Simulation summary

When zinc aluminum oxide glass (Al/(Zn+Al) = 0.27) is calculated with r2SCAN+rVV10 (remark: a learned potential made the glass), the harmonic specific heat at 500 K is 0.647 J g⁻¹ K⁻¹ and the harmonic specific heat at 600 K is 0.669 J g⁻¹ K⁻¹.